Simulation summary

crystal & space group & method & result \\
\hline
CsKSiO3 & P-1 & r2SCAN & nearest neighbours (Si–O) 1.59 Å; nearest neighbours (K–O) 2.72 Å; nearest neighbours (Cs–O) 2.97 Å \\
monoclinic Cs$_2$AcNp$_3$O$_{12}$ & C2/m, no. 12 & r²SCAN+U & nearest neighbours (Np–O) 1.81 Å; nearest neighbours (Ac–O) 2.63 Å; nearest neighbours (Cs–O) 2.91 Å \\